With r2SCAN with semicore states, we obtain for an O atom (bonded to 1 In and 2 Zn at 1.89 to 2.03 Å) in amorphous-phase InGaZnO<sub>4</sub> (quenched structure 4, no defects) (remark: such values missed their lab check; a learned potential made the glass) a ¹⁷O C_Q of 5.45 MHz.